thermal ALD of Mo on Mo(110) from MoI4, then HCHO, doses: 10 Pa for 2 s then 100 Pa for 10 s, with 5 s purges by a mean-field microkinetic model on RPBE//rev-vdW-DF2 (worse than guessing on published processes) (remark: this model missed its lab check; saturation is unsure, as dense layers rebuild the surface; no growth of Mo, with solid C favoured; that may be false, as this functional puts deposition too far uphill; not yet steady) -> net GPC (Mo, 100 °C) 0.00 atoms/nm²